Calculated properties

mBEEF predicts that the trigonal PdBaSbO₆(112̄0) surface (P312, #149) (film 10.5 angstroms in thickness) has a CBM depth below vacuum of 7.10 eV. DFT-PBEsol gives the orthorhombic AuZr₂C(100) surface (Cmcm, #63) (film 8.1 angstroms in thickness) a work function φ of 3.53 eV.